Calculations on the surface reaction (CH3)2NNH2_ads → CH3N(CH2)NH2_ads + H_ads on Mo(110) with 5.3 × 10¹⁴ cm⁻² of preadsorbed Br (cell cross-section 1.12 nm^2) with harmonic transition-state theory on optB88-vdW//rev-vdW-DF2 (remark: the same calculation in rev-vdW-DF2 missed its lab check on clean surfaces' barriers; any barrier to entering the layer is left out; may be too fast, as any rise to the separated fragments isn't counted) yield a log₁₀ of the reaction probability per gas-surface collision at 300 °C, without blocking by the layer of -0.3. With harmonic transition-state theory on r2SCAN+rVV10//rev-vdW-DF2, we obtain for CH3CH(CH3)OH* → CH3C(CH3)OH* + H* on Ru(0001) precovered with 1.3 cod nm⁻² (1.59 nm² cell, cod: 1,5-cyclooctadiene) (remark: the same calculation in rev-vdW-DF2 missed its lab check on clean surfaces' barriers; any barrier to entering the layer is left out; may be too fast, as any rise to the separated fragments isn't counted) a log₁₀ of the reaction probability per gas-surface collision at 300 °C, without blocking by the layer of -2.4. With harmonic transition-state theory on RPBE//rev-vdW-DF2, we obtain for the elementary step CH3OH* → CH2OH* + H* on PF3-covered Ir(111) with 2.9 preadsorbed PF3 per nm² (cell cross-section 1.03 nm^2) (remark: any barrier to entering the layer is left out) a log₁₀ of the reaction probability per gas-surface collision at 300 °C, without blocking by the layer of -9.8. With harmonic transition-state theory on optB88-vdW//rev-vdW-DF2, we obtain for the reaction SiH3CH3* → CH3* + SiH3* on Si-terminated tetragonal MoSi2(112) precovered with 8.1 Cl per nm² (1.24 nm² cell) (remark: the same calculation in rev-vdW-DF2 missed its lab check on clean surfaces' barriers; the layer has a lower arrangement that the search missed; the surface itself rearranges; the layer rearranges into a higher form than its reference, and a lower one may exist; may include a further rebuilding of the surface) a log₁₀ of the reaction probability per gas-surface collision at 300 °C, without blocking by the layer of -24.6. With harmonic transition-state theory on rev-vdW-DF2, we obtain for the dissociation of adsorbed CH3OH to adsorbed CH3O and H on Rh(211) with 1.7 preadsorbed acetylacetonate ligands per nm² (1.78 nm² cell, acac: acetylacetonate) (remark: this method missed its lab check on clean surfaces' barriers; the barrier may be too high, as the path starts above the reactants' lowest state; any barrier to entering the layer is left out) a log₁₀ of the reaction probability per gas-surface collision at 300 °C, without blocking by the layer of -0.4. With harmonic transition-state theory on rev-vdW-DF2, we obtain for the reaction Cu(P(CH3)3)(acac)* → Cu(acac)* + P(CH3)3* on Al-terminated θ-CuAl2(001) precovered with 15.9 Al per nm² (1.83 nm² cell, acac: acetylacetonate) (remark: this method missed its lab check on clean surfaces' barriers; may be too fast, as any rise to the separated fragments isn't counted) a log₁₀ of the surface reaction probability per collision from the gas phase at 300 °C of 0.0. With harmonic transition-state theory on optB88-vdW//rev-vdW-DF2, we obtain for the reaction NiCp(NO)* → Ni(NO)* + (Cp)* on Ni/Si-terminated NiSi(111) precovered with 2.6 N(CH3)2 per nm² (cell cross-section 1.16 nm^2) (remark: the same calculation in rev-vdW-DF2 missed its lab check on clean surfaces' barriers; the layer rearranges into a higher form than its reference, and a lower one may exist; the path may rise further; only an estimate, as no saddle converged; may be too fast, as any rise to the separated fragments isn't counted) a log₁₀ of the reaction probability per gas-surface collision at 300 °C, without blocking by the layer of -0.1. Calculations on the reaction Ru(CO)4* → Ru(CO)3* + CO* on Ru/Si-terminated CsCl-type RuSi(110) precovered with 5.1 Cl per nm² (0.97 nm² cell) with harmonic transition-state theory on RPBE//rev-vdW-DF2 (remark: the barrier may be too high, as the path starts above the reactants' lowest state; the saddle has no imaginary mode on a rigid slab; the layer rearranges into a higher form than its reference, and a lower one may exist; may be too fast, as any rise to the separated fragments isn't counted) yield a log₁₀ of the reaction probability per gas-surface collision at 300 °C, without blocking by the layer of -4.1. With harmonic transition-state theory on RPBE//rev-vdW-DF2, we obtain for SiH3CH3* → SiH2CH3* + H* on Co/Si-terminated CoSi(100) with 6.8 preadsorbed CH3 per nm² (cell cross-section 1.17 nm^2) (remark: the layer rearranges into a higher form than its reference, and a lower one may exist; any barrier to entering the layer is left out) a log₁₀ of the reaction probability per gas-surface collision at 300 °C, without blocking by the layer of -11.4. Calculations on the reaction Al(CH3)2Cl* → Al(CH3)Cl* + CH3* on Al-terminated Al3Ta(110) precovered with 8.6 CH3O per nm² (cell cross-section 1.4 nm^2) with harmonic transition-state theory on RPBE//rev-vdW-DF2 (remark: the layer has a lower arrangement that the search missed; the surface itself rearranges; the layer rearranges into a higher form than its reference, and a lower one may exist; may be too fast, as any rise to the separated fragments isn't counted) yield a log₁₀ of the reaction probability per gas-surface collision at 300 °C, without blocking by the layer of -31.4. Calculations on the reaction Al(CH3)2Cl* → Al(CH3)Cl* + CH3* on Al-terminated Al3Ti(110) precovered with 3.6 CH3CH(CH3)O per nm² (cell cross-section 1.4 nm^2) with harmonic transition-state theory on r2SCAN+rVV10//rev-vdW-DF2 (remark: the same calculation in rev-vdW-DF2 missed its lab check on clean surfaces' barriers; the layer rearranges into a higher form than its reference, and a lower one may exist; no saddle, and the path may rise further; may be too fast, as any rise to the separated fragments isn't counted) yield a log₁₀ of the reaction probability per gas-surface collision at 300 °C, without blocking by the layer of -1.1. With harmonic transition-state theory on rev-vdW-DF2, we obtain for the reaction Sc(Me-amd)Cp2* → Sc(Me-amd)(Cp)* + (Cp)* on Al/Sc-terminated Al3Sc(111) precovered with 6.9 H per nm² (2.03 nm² cell, Me-amd: N,N'-dimethylacetamidinate) (remark: this method missed its lab check on clean surfaces' barriers; the search may have missed a lower arrangement of the layer; the barrier may be far too high, as the top wasn't joined to the reactant; any barrier to entering the layer is left out; no saddle, as the path falls straight to the products; may be too fast, as any rise to the separated fragments isn't counted) a log₁₀ of the reaction probability per gas-surface collision at 300 °C, without blocking by the layer of -5.7. With harmonic transition-state theory on RPBE//rev-vdW-DF2, we obtain for the decomposition of Al(CH3)3* to Al(CH3)2* + CH3* on PF3-covered Al/Ni-terminated NiAl(110) at 2.1 PF3/nm² (cell cross-section 0.94 nm^2) (remark: may be too fast, as any rise to the separated fragments isn't counted) a log₁₀ of the reaction probability per gas-surface collision at 300 °C, without blocking by the layer of -12.0. With harmonic transition-state theory on rev-vdW-DF2, we obtain for the decomposition of SiH3Cl* to SiH3* + Cl* over silicon-terminated tetragonal WSi2(112) with preadsorbed fluorine (16.9 atoms/nm²) (cell cross-section 1.24 nm^2) (remark: this method missed its lab check on clean surfaces' barriers; the layer has a lower arrangement that the search missed; the surface itself rearranges; the layer rearranges into a higher form than its reference, and a lower one may exist; may include a further rebuilding of the surface) a log₁₀ of the reaction probability per gas-surface collision at 300 °C, without blocking by the layer of -38.0. With harmonic transition-state theory on optB88-vdW//rev-vdW-DF2, we obtain for AlCl3* → AlCl2* + Cl* on RuAl(100), Al-terminated, 11.2 CO nm⁻² precoverage (cell cross-section 1.07 nm^2) (remark: the same calculation in rev-vdW-DF2 missed its lab check on clean surfaces' barriers; the saddle has no imaginary mode on a rigid slab; the layer rearranges into a higher form than its reference, and a lower one may exist; may be too fast, as any rise to the separated fragments isn't counted) a log₁₀ of the reaction probability per gas-surface collision at 300 °C, without blocking by the layer of -18.9. With harmonic transition-state theory on RPBE//rev-vdW-DF2, we obtain for the reaction Si3H8* → SiH3SiHSiH3* + H* on Si-terminated NbSi2(10-12) precovered with 7.8 CH3 per nm² (1.53 nm² cell) (remark: the barrier may be too high, as the path starts above the reactants' lowest state; the surface itself rearranges; the layer rearranges into a higher form than its reference, and a lower one may exist; may include a further rebuilding of the surface) a log₁₀ of the reaction probability per gas-surface collision at 300 °C, without blocking by the layer of -28.5. With harmonic transition-state theory on RPBE//rev-vdW-DF2, we obtain for the reaction Rh(CH2CHCH2)(CO)2* → Rh(CO)2* + CH2CHCH2* on Si-terminated MnP-type RhSi(011) (axes b < a < c) precovered with 7.6 Cl per nm² (cell cross-section 1.58 nm^2) (remark: the barrier may be too high, as the path starts above the reactants' lowest state; the layer rearranges into a higher form than its reference, and a lower one may exist; may be too fast, as any rise to the separated fragments isn't counted) a log₁₀ of the reaction probability per gas-surface collision at 300 °C, without blocking by the layer of -28.7.